DFT results

Compound, System, Method, Remark, Result
gaseous SiH3Cl, name: chlorosilane, B2GP-PLYP-D3(BJ)//ωB97X-D3(BJ), the ion is at best metastable, adiabatic EA -0.39 eV
Si, "V_Si–Bi_Si pair, M_tot = 2 μ_B at q = +1, M_tot = 1 μ_B at q = 0", HISS, the spin is unsure; may be a broken-symmetry spin state; such values missed their lab check, "vertical emission energy for radiative electron capture at charge state +1 1.00 eV; vertical photoionisation energy for electron release from charge state 0 1.25 eV; Eem for hole capture at q = 0 (vertical, if radiative) 0.17 eV; E_opt (vertical), hole photoionization to the valence band from charge +1 0.42 eV"